PtIr$_{3}$Ge$_{4}$ (No. 6), Sb atom occupying a Ge lattice site (next to 4 Ir and 2 Pt), substitution level 1/16
functional: r2SCAN+SOC
density of states within about 0.4 eV of the Fermi level: 0.302 states/eV per atom